First-principles data

(100)-oriented F₅K₂NaOTi surface (I4mm, tetragonal), t_film = 5.9 Å by DFT-PBEsol -> surface energy 0.37 J m-2
Pb4CdS5 (I4/m), (001) surface, 8.8 Å film by PET-MAD-S 1.6 (machine-learned potential) -> surface energy 0.28 J m-2
(001)-oriented NiScTi surface (Pnma, orthorhombic), t_film = 3.7 Å by DFT-PBEsol -> surface energy 1.77 J m-2
(010)-oriented Ga₂MgRu surface (P2₁/c, monoclinic), t_film = 7.4 Å by DFT-PBEsol -> surface energy 1.67 J m-2
Ta3Al2 (P4/mbm), (100) surface, 10.4 Å film by HISS+SOC (remark: doubtful: it includes the strain energy of another functional's geometry) -> surface energy 3.17 J m-2
(001)-oriented Pd₅V₂ surface (C2/c, monoclinic), t_film = 7.0 Å by DFT-r2SCAN (remark: doubtful: it includes the strain energy of another functional's geometry) -> surface energy 1.89 J m-2
(101)-oriented RhRu₄Ti₅ surface (P4/mmm, tetragonal), t_film = 12.0 Å by r²SCAN+SOC (remark: doubtful: it includes the strain energy of another functional's geometry) -> surface energy 2.94 J m-2
(001)-oriented MoO₄Zn surface (P2/c, monoclinic), t_film = 4.9 Å by r²SCAN+rVV10 -> surface energy 0.78 J m-2
(110)-oriented AgGa₂Pd₈ surface (C2/m, monoclinic), t_film = 7.6 Å by PET-OMAD-S (machine-learned potential) -> surface energy 1.66 J m-2
(112̄0)-oriented As₃BGa₄Sb₂ surface (R3m, rhombohedral), t_film = 8.0 Å by DFT-PBEsol -> surface energy 0.61 J m-2
(010)-oriented HfPd₄Pt₃ surface (Immm, orthorhombic), t_film = 6.0 Å by r²SCAN+SOC (remark: doubtful: it includes the strain energy of another functional's geometry) -> surface energy 2.09 J m-2
(100)-oriented Fe₂Na₂OSe₂ surface (I4/mmm, tetragonal), t_film = 4.0 Å by DFT-r2SCAN -> surface energy 0.61 J m-2
(001)-oriented Au₃GaSn surface (P2₁/m, monoclinic), t_film = 8.6 Å by DFT-HSE06 (remark: doubtful: it includes the strain energy of another functional's geometry) -> surface energy 0.64 J m-2
(101̄0)-oriented AsHf₂NiP surface (P6₃/mmc, hexagonal), t_film = 9.8 Å by DFT-r2SCAN -> surface energy 1.91 J m-2
(001)-oriented CrO₄Sr surface (I4₁/a, tetragonal), t_film = 9.2 Å by DFT-r2SCAN -> surface energy 0.47 J m-2
(110)-oriented Cl₆Cs₂NaTi surface (Fm3̄m, cubic), t_film = 7.3 Å by DFT (LDA) (remark: doubtful: it includes the strain energy of another functional's geometry) -> surface energy 0.33 J m-2
FeBi2SnO6 (P21/c), (010) surface, 12.0 Å film by PBEsol+U (remark: doubtful: it includes the strain energy of another functional's geometry) -> surface energy 1.00 J m-2
(112̄0)-oriented ordered Cd₀.₅Hg₀.₅S surface (R3m, rhombohedral), t_film = 4.1 Å by SCAN (remark: doubtful: it includes the strain energy of another functional's geometry) -> surface energy 0.29 J m-2
(311)-oriented InPd₃ surface (Pm3̄m, cubic), t_film = 7.2 Å by r²SCAN+SOC (remark: doubtful: it includes the strain energy of another functional's geometry) -> surface energy 1.48 J m-2
Co3Ni (I4/mmm), (100) surface, 5.2 Å film by SevenNet-l3i5 (machine-learned potential) -> surface energy 2.52 J m-2
(101̄0)-oriented FeGa₃Nb₂ surface (P6₃/mmc, hexagonal), t_film = 13.1 Å by DFT-PBEsol -> surface energy 1.83 J m-2
(110)-oriented H₂PdRb₂ surface (I4/mmm, tetragonal), t_film = 9.0 Å by DFT (LDA) (remark: doubtful: it includes the strain energy of another functional's geometry) -> surface energy 0.26 J m-2
(100)-oriented GeTeU surface (I4/mmm, tetragonal), t_film = 4.1 Å by HISS (remark: doubtful: it includes the strain energy of another functional's geometry) -> surface energy 0.77 J m-2
(101̄0)-oriented Cr₂Mn₃V₄ surface (P3̄m1, trigonal), t_film = 13.9 Å by HSEsol (remark: doubtful: it includes the strain energy of another functional's geometry) -> surface energy 3.95 J m-2
(001)-oriented Bi₂GaIn₆ surface (C2/m, monoclinic), t_film = 7.9 Å by HISS (remark: doubtful: it includes the strain energy of another functional's geometry) -> surface energy 0.31 J m-2
(101̄0)-oriented CaCu₂Si surface (R3̄m, rhombohedral), t_film = 5.9 Å by SCAN+rVV10 (remark: doubtful: it includes the strain energy of another functional's geometry) -> surface energy 1.59 J m-2
HfIrSn (F-43m), (110) surface, 8.9 Å film by r²SCAN+SOC (remark: doubtful: it includes the strain energy of another functional's geometry) -> surface energy 1.71 J m-2
(101)-oriented PdSr₂ surface (I4/mcm, tetragonal), t_film = 7.6 Å by HSE12s (remark: doubtful: it includes the strain energy of another functional's geometry) -> surface energy 0.45 J m-2
(100)-oriented Al₂AsBP₂ surface (I4̄m2, tetragonal), t_film = 7.3 Å by DFT-r2SCAN -> surface energy 0.86 J m-2
(001)-oriented BBaPd₄ surface (Pnma, orthorhombic), t_film = 11.9 Å by DFT-r2SCAN -> surface energy 0.98 J m-2
(101̄0)-oriented Al₂As₃Ga₃N₃Sb surface (P31m, trigonal), t_film = 10.3 Å by DFT-r2SCAN -> surface energy -0.14 J m-2
TiGe (Cmcm), (001) surface, 12.8 Å film by DFT-r2SCAN -> surface energy 1.49 J m-2